DFT results

1. MoZrCN in P3m1: DFT-LDA formation energy from the elements -0.93 eV per atom